At the DFT (PBEsol) level, AlTlHfAs2 (P-4m2) shows a formation energy of -0.16 eV/atom.
At the DFT (PBEsol) level, ZnSnTeSe (R3m) (remark: doubtful: it includes the strain energy of another functional's geometry) shows a formation energy of -0.37 eV/atom.
At the SCAN level, PdIrSi2 (Pmn21) (remark: doubtful: it includes the strain energy of another functional's geometry) shows a formation energy of -0.70 eV/atom.
At the DFT (PBE) level, Sr2PtSeO6 (I4/m) shows a formation energy of -1.50 eV/atom.
According to DFT (PBE), YScGaN3 (P3m1) has a formation energy of -1.13 eV/atom.
At the PBE+D3(BJ) level, SnSSe (C2/m) shows a formation energy of -0.44 eV/atom.
According to DFT (PBE), Sn3S2Se (P-3m1) has a formation energy of -0.49 eV/atom.
According to SevenNet-l3i5 (machine-learned potential), MoNbTi2N4 (P3m1) has a formation energy of -1.11 eV/atom.
At the SevenNet-l3i5 (machine-learned potential) level, Ru2ScLiO6 (I-42m) shows a formation energy of -1.53 eV/atom.
At the DFT (PBE) level, MnNaF3 (Pm-3m) (remark: not the ground state) shows a formation energy of -2.43 eV/atom.
According to AM05, Na6CSe (P-6m2) has a formation energy of 0.15 eV/atom.
According to MACE-MPA-0 (machine-learned potential), ordered Sc0.5Ga0.5N (P3m1) has a formation energy of -1.06 eV/atom.
According to DFT (r2SCAN), GeIn2S2Te2 (Imm2) (remark: doubtful: it includes the strain energy of another functional's geometry) has a formation energy of -0.29 eV/atom.
According to RPBE, GaAl4Sb5 (I-4) (remark: doubtful: it includes the strain energy of another functional's geometry) has a formation energy of -0.20 eV/atom.
At the DFT (LDA) level, SnRuSr2O6 (C2/m) (remark: doubtful: it includes the strain energy of another functional's geometry) shows a formation energy of -2.39 eV/atom.
At the WC level, TiHfSrPbO6 (F-43m) shows a formation energy of -3.01 eV/atom.
At the DFT (LDA) level, B4NAsSb2 (R3m) shows a formation energy of 0.49 eV/atom.
According to PET-MAD-S 1.6 (machine-learned potential), WNb2HfN4 (Pmm2) has a formation energy of -1.18 eV/atom.
At the MACE-MPA-0 (machine-learned potential) level, PrKH2 (P-3m1) shows a formation energy of -0.20 eV/atom.
According to DFT (LDA), TiNbPb2O6 (I4mm) (remark: doubtful) has a formation energy of -2.61 eV/atom.
At the DFT (PBEsol) level, RuZrSr2O6 (P4/mmm) shows a formation energy of -2.61 eV/atom.
At the PET-MAD-S 1.6 (machine-learned potential) level, ordered ReS0.5Se1.5 (P3m1) (remark: doubtful: it includes the strain energy of another functional's geometry) shows a formation energy of -0.15 eV/atom.
At the DFT (PBE) level, ZnSrBaAs2 (P3m1) (remark: doubtful: it includes the strain energy of another functional's geometry) shows a formation energy of -0.80 eV/atom.
According to r²SCAN+rVV10, MoTaTe4 (P2/m) has a formation energy of -0.26 eV/atom.